At the PBEsol on HSE06 geometries level, a nearest-neighbor C$_{O}$–K$_{i}$ pair in quartz (SiO$_2$) in P3$_2$21 (charge +1, spin 1, about C1 symmetry, nucleus: K with 6 O at 2.43 to 2.85 Å and 1 C at 2.75 Å, part of the defect, 2.75 Å from the atom with the most spin) (remark: the isotropic part lacks core polarization) shows an isotropic ³⁹K hyperfine coupling a of 6.30 MHz and an axial ³⁹K hyperfine coupling b (A∥ = a + 2b) of 1.10 MHz.